First-principles data

At the r2SCAN+rVV10 level, an Er(0001) (P63/mmc)/HfO2(101) (P42/nmc) stack (remark: this method failed a lab check: work of separation) shows an interfacial work of separation of 2.40 J/m2.